Computed values

r2SCAN predicts that a (112̄0)-oriented Ge₂Si₃Sn surface [P3m1, no. 156] (8.1 Å film, hydrogen-capped) has an electron affinity χ of 3.3 eV.
HSE06@PBE gives a (010)-oriented ordered GaAs₀.₈Sb₀.₂ surface [Cm, no. 8] (8.2 Å film) an electron affinity χ of 3.7 eV.
PBE predicts that a (112̄0)-oriented ordered Sc₀.₅Ga₀.₅N surface [P3m1, no. 156] (10.2 Å film) has an electron affinity χ of 2.5 eV.
PBE gives a (100)-oriented rutile titanium(IV) oxide surface (4.6 Å film) an electron affinity χ of 4.8 eV. When TiO2 (rutile, P42/mnm) is measured, the electron affinity is 3.9 eV (approximate).
rev-vdW-DF2 predicts that a freestanding sheet of GaS₃Sb₃SeTe₂ [Cm, no. 8] (1 layer) (remark: doubtful) has an electron affinity χ of 5.4 eV.
WC gives a (100) slab of magnesium metagermanate (MgGeO₃) [C2/m, no. 12] (21.3 Å film) an electron affinity χ of 4.6 eV.
PBE predicts that a (112̄0)-oriented ordered Sc₀.₅Al₀.₅N surface [R3m, no. 160] (8.2 Å film) has an electron affinity χ of 2.3 eV.
PBE predicts that a freestanding sheet of stannic sulfide (SnS₂) has an electron affinity χ of 5.2 eV.
RPBE gives a freestanding sheet of GeSeSnTe [Pm, no. 6] (1 layer) (remark: doubtful) an electron affinity χ of 3.2 eV.
PBEsol predicts that a (110)-oriented zinc-blende cadmium monoxide surface (10.8 Å film) has an electron affinity χ of 5.4 eV.
HSEsol predicts that a (100)-oriented GeN₂OSi surface [P2₁, no. 4] (4.8 Å film) has an electron affinity χ of 3.7 eV.
PBEsol predicts that a (112̄0)-oriented C₂GeSi₂Sn surface [P3m1, no. 156] (3.5 Å film) has an electron affinity χ of 4.2 eV.
r2SCAN predicts that a (010) slab of yttrium orthoniobate (YNbO₄) [P2/c, no. 13] (10.8 Å film) has an electron affinity χ of 3.7 eV.
PBEsol gives a (101̄0)-oriented KMgSb surface [P6₃mc, no. 186] (4.2 Å film) an electron affinity χ of 2.6 eV.
SCAN gives a (010)-oriented As₄Sr₃ surface [Fdd2, no. 43] (13.3 Å film) an electron affinity χ of 2.6 eV.
LDA predicts that a sheet of Mo2S3Se [Cm] (2 layers) (remark: doubtful) has an electron affinity χ of 4.8 eV.
AM05 predicts that a freestanding sheet of titanous chloride (TiCl₃) has an electron affinity χ of 5.0 eV.
LDA predicts that a (101̄0)-oriented wurtzite magnesium telluride surface (16.0 Å film) has an electron affinity χ of 4.0 eV.
r2SCAN predicts that the (11-20) surface of PbHCl [P63/mmc] (3.9 Å film) has an electron affinity χ of 3.5 eV.
HSE06@PBE gives a freestanding sheet of ordered SnS₀.₅Se₀.₅ [Pmc2₁, no. 26] (4 layers) (remark: doubtful) an electron affinity χ of 3.7 eV.
vdW-DF-cx predicts that a (001)-oriented CsGaS₂-mC16 surface (5.5 Å film) has an electron affinity χ of 2.4 eV.
HSE06@PBE predicts that a freestanding sheet of ordered MoS₁.₅Te₀.₅ [Cm, no. 8] (1 layer) has an electron affinity χ of 3.6 eV.
optB88-vdW predicts that a sheet of BiSbSe2Te [R3m] (3 layers) (remark: doubtful) has an electron affinity χ of 5.2 eV.
optB88-vdW predicts that a freestanding sheet of MoSSe [Imm2, no. 44] (1 layer) has an electron affinity χ of 4.2 eV.
PBEsol gives the (11-20) surface of AlInO3 [R3c] (10.3 Å film) an electron affinity χ of 4.8 eV.
LDA gives the (11-20) surface of In2PSb [P3m1] (8.7 Å film) an electron affinity χ of 4.1 eV.
LDA predicts that the (11-20) surface of NaLuS2 [R-3m] (5.7 Å film) has an electron affinity χ of 3.1 eV.
HSE06@PBE predicts that a (112̄0)-oriented ordered Mg₀.₅Cd₀.₅Se surface [R3m, no. 160] (6.5 Å film) has an electron affinity χ of 3.6 eV.
HSE06@PBE predicts that a (112̄0)-oriented CuPt-ordered Ga₀.₅Al₀.₅As surface (4.1 Å film) has an electron affinity χ of 3.4 eV.
HSEsol gives a (010)-oriented AlGaN₃Sc surface [Imm2, no. 44] (8.8 Å film) an electron affinity χ of 2.0 eV.
PBE gives the (010) surface of Ga3AlP3As [Cm] (5.9 Å film) an electron affinity χ of 4.9 eV.
PBE+D3(BJ) predicts that a (112̄0)-oriented CuPt-ordered In₀.₅Al₀.₅P surface [R3m, no. 160] (4.0 Å film) has an electron affinity χ of 3.5 eV.